{"compound": "ordered Hf0.5Zr0.5O2", "space_group": "No. 7", "system": "La_Hf-Y_Zr complex, polar orthorhombic phase, Hf and Zr in alternate (001) planes, charge -1, spin 1/2, about C1 symmetry, nucleus: Hf with 7 O at 2.02 to 2.22 Å, 2.2 Å from the atom with the most spin", "method": "HSE06", "remark": "this charge is never the stable one; the defect's images may have set the spin's place; the isotropic part lacks core polarization", "principal component of A(¹⁷⁷Hf) with the smallest absolute value [MHz]": -21.9, "intermediate-magnitude principal value of the ¹⁷⁷Hf hyperfine tensor [MHz]": -23.2, "largest-magnitude principal value of the ¹⁷⁷Hf hyperfine tensor [MHz]": -24.8}
{"compound": "HfO2", "space_group": "Pca21", "system": "Ti on Hf's site next to a vacancy of O, charge -1, spin 1/2, on the O site with 4 Hf at a mean 2.18 Å, about C1 symmetry, nucleus: Hf with 7 O at 2.03 to 2.25 Å, 3.91 Å from the atom with the most spin", "method": "HSE06", "remark": "hardly checked against measurements for such a metal; the electron may be partly the host's own; the isotropic part lacks core polarization", "principal component of A(¹⁷⁷Hf) with the smallest absolute value [MHz]": 4.78, "intermediate-magnitude principal value of the ¹⁷⁷Hf hyperfine tensor [MHz]": 4.89, "largest-magnitude principal value of the ¹⁷⁷Hf hyperfine tensor [MHz]": 5.88}